Computed values

compound & case & method & remark & result \\
\hline
Cl_O in a-InGaZnO4 & oxygen site, original nearest neighbors: Ga 1.86 Å, Zn 1.97 Å, In 2.21 Å & HISS & a learned potential made the glass; not checked against measurements; one site in one model & reaction energy of filling the O vacancy (negative if favourable) (from ½Cl2, charge 0 when empty and +1 when filled, Fermi level at the conduction band minimum) -1.62 eV; reaction energy of filling the O vacancy (negative if favourable) (from ½Cl2, charge +2 when empty and +1 when filled, Fermi level at the conduction band minimum) -2.37 eV \\
fluorine incorporated in place of oxygen in an amorphous Ga-Zn-O network (Ga-to-Zn ratio of 1 to 1) & O site originally coordinated by two Ga at 1.84 and 1.86 Å and one Zn at 1.94 Å & HSE06 (relaxed in HSE06) & a learned potential made the glass; not checked against measurements; one site in one model & reaction energy of filling the O vacancy (negative if favourable) (from ½F2, charge 0 when empty and +1 when filled, Fermi level at the conduction band minimum) -3.35 eV; reaction energy of filling the O vacancy (negative if favourable) (from ½F2, charge +2 when empty and +1 when filled, Fermi level at the conduction band minimum) -4.53 eV \\
nitrogen substituting for oxygen in amorphous indium gallium zinc oxide (In:Ga:Zn = 5:1:6) & O site originally coordinated by three In atoms at 2.14, 2.20 and 2.21 Å & HSE06 (relaxed in HSE06) & a learned potential made the glass; not checked against measurements, and a related check on crystals missed; one site in one model & reaction energy of filling the O vacancy (negative if favourable) (from ½N2, charge 0 when empty and -1 when filled, Fermi level at the conduction band minimum) 1.72 eV; reaction energy of filling the O vacancy (negative if favourable) (from ½N2, charge +2 when empty and -1 when filled, Fermi level at the conduction band minimum) 1.98 eV \\
fluorine incorporated in place of oxygen in an amorphous In-Ga-O network (In-to-Ga ratio of 1 to 5) & at an O position whose bonds to Ga were 1.89, 1.93, 2.06 and 2.28 Å long before the defect was created & HSE06 (relaxed in HSE06) & a learned potential made the glass; not checked against measurements; one site in one model; includes a lasting rearrangement of the glass & reaction energy of filling the O vacancy (negative if favourable) (from ½F2, charge 0 when empty and +1 when filled, Fermi level at the conduction band minimum) -4.70 eV; reaction energy of filling the O vacancy (negative if favourable) (from ½F2, charge +2 when empty and +1 when filled, Fermi level at the conduction band minimum) -4.48 eV \\